| Compound | observed | Functional | Remark | Result |
|---|---|---|---|---|
| BiOCl(001)/Ba$_2$ZrO$_4$(001) heterojunction | - | r2SCAN+rVV10 with HSE06 band edges | - | VBM of the film relative to the substrate -3.21 eV |
| monolayer ZnPS$_3$ stacked on monolayer InSe | - | r2SCAN+rVV10 with HSE06 band edges | this method failed a lab check: barrier for holes | VBM of the bottom layer relative to the top layer 0.305 eV |
| TaNi$_3$(010)/PbPo(111) junction | - | r2SCAN+rVV10 | this method failed a lab check: work of separation | W$_{sep}$ 2.04 J m⁻² |
| ScPO$_4$(110)/Y$_2$Si$_2$O$_7$(110) heterojunction | - | r2SCAN+rVV10 with HSE06 band edges | - | VBM of the film relative to the substrate -0.80 eV; CBM of the film relative to the substrate -0.71 eV |
| Er$_3$Si$_5$/InP(110) metal-semiconductor junction | - | r2SCAN with HSE06 band edges | this method failed a lab check: a barrier's change between two contacts on one III–V crystal; this method failed a lab check: a barrier's change between two nitrides or other such compounds on Si or Ge; 4f levels left out | φ$_{Bn}$ 0.42 eV; φ$_{Bp}$ 0.92 eV |
| AlB2-type YSi$_2$(10$\bar{1}$1)/SbI$_3$(10$\bar{1}$1) junction | - | r2SCAN+rVV10 | this method failed a lab check: work of separation | W$_{sep}$ 0.50 J m⁻² |
| Ti$_2$Cu$_3$/3C-SiC(001) metal-semiconductor junction | - | r2SCAN meta-GGA | - | areal energy density of the interface 0.42 J m⁻² |
| Si$_2$CN$_4$(100)/Ir(111) junction | - | r2SCAN+rVV10 | this method missed its lab check | out-of-plane static ε$_r$ of the film 5.12 |
| largely disordered BaRu on amorphous HfO2 | - | r2SCAN meta-GGA | a learned potential made the glass; this method failed its lab check | effective gate work function φ$_m$,eff 3.299 eV |
| CuAu(101) bonded to YOF(0001) (rhombohedral oxyfluoride structure) | - | r2SCAN+rVV10 | this method failed a lab check: a work of adhesion's change between two substrates | W$_{sep}$ 0.47 J m⁻²; min(W$_{sep}$, 2γ_metal) 0.47 J m⁻²; wetting angle θ 132 deg |
| Be on AlN(000-1) | - | r2SCAN with HSE06 band edges | this method failed its lab check | φ$_{Bn}$ 2.03 eV; φ$_{Bp}$ 3.58 eV |
| P-4m2 Ga2AsP(100) [zincblende (110)] on Pnma SrZrO3(010) | - | r2SCAN+rVV10 | - | W$_{sep}$ 1.00 J m⁻²; minimum interfacial distance 1.97 Å; interface dipole 2.13 eV |
| Mo$_5$Si$_3$(101)/Mg(0001) junction | - | r2SCAN+rVV10 | - | W$_{sep}$ 2.44 J m⁻²; minimum interfacial distance 2.62 Å; V$_{CPD}$ 0.74 eV |
| Fd-3m C(100) on P42/nmc HfO2(001) | the interface of C with HfO2: valence band offset 2.6 eV (C's edge is the higher, 120 C ALD film on H-terminated diamond), conduction band offset 2.7 eV (in size, 120 C ALD film on H-terminated diamond) | r2SCAN+rVV10 with HSE06 band edges | - | VBM of the film relative to the substrate 3.77 eV; CBM of the film relative to the substrate 2.77 eV |
| Sn(100) bonded to YAlO$_3$(001) (orthorhombic perovskite structure) | - | r2SCAN+rVV10 | - | interface spacing 2.21 Å |
| Mo3Ti on amorphous SiO2 | - | r2SCAN with HSE06 band edges | a learned potential made the glass; doubtful | φ$_{Bp}$ 5.218 eV |